Formula & Space group & Functional & Formation energy per atom [eV atom⁻¹] \\
\hline
orthorhombic Cu$_{3}$Pt$_{2}$Y & Imm2, No. 44 & r²SCAN & -0.59 \\